Calculated properties

transition-state theory on rev-vdW-DF2//r²SCAN+rVV10 predicts that the reaction O-H* + Ru(EtCp)2 → O-Ru(EtCp)* + EtCpH (Ru(EtCp)2 = bis(ethylcyclopentadienyl)ruthenium) at a full inhibitor layer of tris(dimethylamino)(methyl)silane (bound by SiMe(NMe2)3 + H* → SiC5H15N2* + C2H7N; 0.7 per nm²) on methylated a-SiO2 (SiOCH model) with 2.8 Si-CH3 and 1.4 OH per nm² (cell footprint 1.45 nm², gas pressure set to 10 Pa) (remark: not checked against measurements; one patch of a glass that a learned potential made; the slab may have a lower form; with estimated vibrations) has a log10 of the net turnover frequency in s⁻¹ at 150 °C, neglecting competing reactions of -24.9, a log10 of the net turnover frequency in s⁻¹ at 250 °C, neglecting competing reactions of -19.3 and a log10 of the net turnover frequency in s⁻¹ at 350 °C, neglecting competing reactions of -15.7.

transition-state theory on optB88-vdW//r²SCAN+rVV10 predicts that the reaction HfCp(NMe2)3 → C11H22HfN3* + H* (by C-H scission; HfCp(NMe2)3 = (cyclopentadienyl)tris(dimethylamido)hafnium) at a full inhibitor layer of acetylacetone (enol) (bound by Hacac → C5H7O2* + ½ H2; 2.7 per nm²) on bare W(110) (1.48 nm² cell, gas at 10 Pa) (remark: not checked against measurements; a product has no bond to the surface, and might desorb; assumes that the H is carried off; with estimated vibrations) has a log10 of the net turnover frequency in s⁻¹ at 150 °C, neglecting competing reactions of -22.8, a log10 of the net turnover frequency in s⁻¹ at 250 °C, neglecting competing reactions of -19.8 and a log10 of the net turnover frequency in s⁻¹ at 350 °C, neglecting competing reactions of -17.7.